Computed values

LiPSe2 (Cm, no. 8) by DFT-PBE → lowest zone-centre optic mode frequency (negative when imaginary) 59.87 cm^-1
Ga3PAs2 (Imm2, no. 44), -1.5% uniaxial deformation along [001] by GFN1-xTB (tight binding) → lowest zone-centre optic mode frequency (negative when imaginary) 64.67 cm^-1
LiBaAs (P-6m2, no. 187) by RPBE → lowest zone-centre optic mode frequency (negative when imaginary) 68.39 cm^-1
InGaS2, sheet by DFT (LDA) → lowest zone-centre optic mode frequency (negative when imaginary) 54.30 cm^-1
Al2PN (P-4m2) by DFT (LDA) → lowest zone-centre optic mode frequency (negative when imaginary) 213.3 cm^-1
AgYF2I2 (R3m, no. 160) by PBE+D3(BJ) → lowest zone-centre optic mode frequency (negative when imaginary) 14.06 cm^-1
Hf5ZrN6 (P2/m, no. 10) by PET-MAD-S 1.6 (machine-learned potential) → lowest zone-centre optic mode frequency (negative when imaginary) 102.0 cm^-1
t-HfO2, at 4 gigapascals by DFT-r2SCAN → lowest zone-centre optic mode frequency (negative when imaginary) 88.32 cm^-1, ε∞ (isotropic average) 4.749, zero-frequency electronic refractive index (directional average) 2.179, ne − no -0.100 [measured: HfO2 (phase not stated) at ambient pressure: electronic permittivity 4 (refractive index squared), refractive index 1.95 (infrared)]
wurtzite GaP, shear strain of +5.4% between the [0001] and [11-20] directions by DFT-PBEsol → lowest zone-centre optic mode frequency (negative when imaginary) 74.14 cm^-1
MgCo3O4 (Pm) by rigid-ion Morse (force field) → lowest zone-centre optic mode frequency (negative when imaginary) 94.29 cm^-1
In3GaAl2P6 (P3m1, no. 156) by PET-OMat-S+D3(BJ) (machine-learned potential) → lowest zone-centre optic mode frequency (negative when imaginary) 37.54 cm^-1
GeSSe (P3m1, no. 156) by DFT (LDA) → lowest zone-centre optic mode frequency (negative when imaginary) 132.1 cm^-1
Ir2GaSb (P-6m2, no. 187) by PET-MAD-S 1.6 (machine-learned potential) → lowest zone-centre optic mode frequency (negative when imaginary) 77.28 cm^-1
CsCl-type TiRu, +1.6% equibiaxial strain in (110) by SevenNet-l3i5 (machine-learned potential) → lowest zone-centre optic mode frequency (negative when imaginary) 121.9 cm^-1
CsBaI3 (Pm-3m, no. 221) by SevenNet-0+D3(BJ) (machine-learned potential) → lowest zone-centre optic mode frequency (negative when imaginary) 10.43 cm^-1
ordered HgSe0.4Te0.6 (R-3m, no. 166) by PET-MAD-S 1.6 (machine-learned potential) → lowest zone-centre optic mode frequency (negative when imaginary) -57.48 cm^-1
Sr2VTaO6 (P4/mmm) by PET-OMat-S (machine-learned potential) → lowest zone-centre optic mode frequency (negative when imaginary) -95.11 cm^-1
SnSe2, two-dimensional structure, ε_biax = +2.4% in plane by SevenNet-l3i5 (machine-learned potential) → lowest zone-centre optic mode frequency (negative when imaginary) 94.55 cm^-1
HfZrNb2O8 (Amm2, no. 38) by MACE-MPA-0 (machine-learned potential) → lowest zone-centre optic mode frequency (negative when imaginary) 51.95 cm^-1
ordered GaAs0.75Sb0.25 (Pmm2, no. 25) by CHGNet 0.3.0 (machine-learned potential) → lowest zone-centre optic mode frequency (negative when imaginary) 36.18 cm^-1
PdZnAl6 (Pmmm, no. 47) by DFT-PBE → lowest zone-centre optic mode frequency (negative when imaginary) -131.7 cm^-1
CoNiSi4 (P4/mmm) by DFT (LDA) → lowest zone-centre optic mode frequency (negative when imaginary) 187.3 cm^-1
CaCdAsBr (Pmm2), at 2 GPa by DFT-PBE → lowest zone-centre optic mode frequency (negative when imaginary) 18.36 cm^-1
rhombohedral AgBiSe2 (R-3m, no. 166), +3.6% uniaxial deformation along [11-20] by DFT (LDA) → lowest zone-centre optic mode frequency (negative when imaginary) 66.65 cm^-1
ordered Mg0.5Zn0.5O (P-4m2, no. 115), +1% equibiaxial strain in (001) by DFT-PBE → lowest zone-centre optic mode frequency (negative when imaginary) 184.9 cm^-1
IrCoCuAl (F-43m, no. 216) by MACE-MPA-0 (machine-learned potential) → lowest zone-centre optic mode frequency (negative when imaginary) 151.8 cm^-1
CSi3 (P3m1) by PET-MAD-S 1.6 (machine-learned potential) → lowest zone-centre optic mode frequency (negative when imaginary) 106.7 cm^-1
MgPb (P4/mmm), +2.4% biaxial strain in the (001) plane by DFT (LDA) (remark: doubtful) → lowest zone-centre optic mode frequency (negative when imaginary) 165.4 cm^-1
MoSSe (P-6m2, no. 187) by PBE+D3(BJ) → lowest zone-centre optic mode frequency (negative when imaginary) 33.50 cm^-1
ordered Al0.8In0.2N (Immm, no. 71) by PET-OMat-S (machine-learned potential) → lowest zone-centre optic mode frequency (negative when imaginary) -170.1 cm^-1
TiSiC2 (P3m1, no. 156) by MACE-MPA-0 (machine-learned potential) → lowest zone-centre optic mode frequency (negative when imaginary) 71.32 cm^-1
CdH2O2, sheet by DFT-PBEsol → lowest zone-centre optic mode frequency (negative when imaginary) 216.9 cm^-1